At the r²SCAN level, Ni₃InSnS₂ (R3̄m) shows a density of 7.01 g/cm³, an energy above competing phases of -3 meV/atom, a cohesive energy of 4.09 eV/atom and a states at Fermi level of 0.43 per eV per atom.
At the r²SCAN level, strontium plumbate (SrPbO₃) (R3̄c) shows a density of 7.68 g/cm³, an energy above competing phases of 25 meV/atom and a cohesive energy of 4.54 eV/atom. In the lab, SrPbO3 (orthorhombic distorted perovskite, Pnma) shows a density of 7.79 g/cm³.
According to r²SCAN, CaSn₂Te₃ (P3̄m1) has a density of 5.57 g/cm³, an energy above competing phases of 36 meV/atom and a cohesive energy of 3.34 eV/atom.
According to r2SCAN+rVV10, half-Heusler LiMgSb has a density of 3.55 g/cm³, an energy above competing phases of 213 meV/atom and a cohesive energy of 2.55 eV/atom.
At the r²SCAN level, ZnZr6N4 (Cmcm) shows a density of 7.07 g/cm³, an energy above competing phases of 18 meV/atom, a cohesive energy of 6.49 eV/atom and a states at Fermi level of 0.34 per eV per atom.
According to r²SCAN, grossular (Ca₃Al₂Si₃O₁₂) has a density of 3.61 g/cm³, an energy above competing phases of -28 meV/atom and a cohesive energy of 6.38 eV/atom. In the lab, it shows a density of 3.53 g/cm³ (grossularite garnet, specific gravity of mineral).
According to r2SCAN+rVV10, Cs₂Zn₅Te₆ (P4̄m2) has a density of 5.53 g/cm³, an energy above competing phases of 109 meV/atom and a cohesive energy of 2.57 eV/atom.
At the r2SCAN+U+rVV10 level, α-vanadyl sulfate (P4/n) shows a density of 3.52 g/cm³ and an energy above competing phases of 11 meV/atom. Experimentally, it has a density of 3.36 g/cm³ (α, powder, X-ray density).
At the r2SCAN+rVV10 level, ZnSn(BO₃)₂ (R3̄) shows a density of 5.25 g/cm³, an energy above competing phases of 6 meV/atom and a cohesive energy of 5.74 eV/atom.
According to r²SCAN, Ta2Nb2BiSe (Pmma) has a density of 10.69 g/cm³, an energy above competing phases of -2 meV/atom, a cohesive energy of 5.93 eV/atom and a states at Fermi level of 0.41 per eV per atom.
At the r²SCAN level, VW (Pm-3m) shows a density of 13.53 g/cm³, an energy above competing phases of 3 meV/atom, a cohesive energy of 6.40 eV/atom and a states at Fermi level of 0.86 per eV per atom.
At the r²SCAN level, chromium diphosphide (CrP₂) (C2/m) shows a density of 5.03 g/cm³, an energy above competing phases of 82 meV/atom, a cohesive energy of 3.77 eV/atom and a states at Fermi level of 0.20 per eV per atom.
At the r²SCAN level, SrCaCu2Al (Imm2) shows a density of 4.09 g/cm³, a cohesive energy of 3.22 eV/atom and a states at Fermi level of 0.489 per eV per atom.
According to r²SCAN, Hf₃₂CuC₂₈S₈ (P3̄m1) has a density of 11.08 g/cm³, an energy above competing phases of 42 meV/atom, a cohesive energy of 7.64 eV/atom and a states at Fermi level of 0.12 per eV per atom.
At the r²SCAN level, Li₂PtSn (F4̄3m) shows a density of 8.68 g/cm³, an energy above competing phases of -58 meV/atom, a cohesive energy of 3.71 eV/atom and a states at Fermi level of 0.32 per eV per atom.
According to GGA-PBEsol, CsRh₁₀Al₈Te₂ (P4/mmm) has a density of 7.86 g/cm³, an energy above competing phases of 11 meV/atom and a states at Fermi level of 0.33 per eV per atom.